Simulation summary

Pt4Ag, (101) film, about 10 Å thick ({531} on the underlying cubic axes) by DFT-PBEsol => E_vac − E_F 5.27 eV
PtNi₃Al₄ in I4/mmm, neutral platinum vacancy defect, 32-atom cell, chemical potentials of the pure elements by SG4 (remark: doubtful: it includes the strain energy of another functional's geometry) => energy of formation 2.08 eV
Ni8SnAs2 in P-1, (100) surface, 12.3 Å film by MS-PBEl => density of states within about 0.2 eV of the Fermi energy 0.700 states/eV per atom
In7GaAl2P6As4 in C2 by DFT (r2SCAN) => formation energy per atom -0.43 eV per atom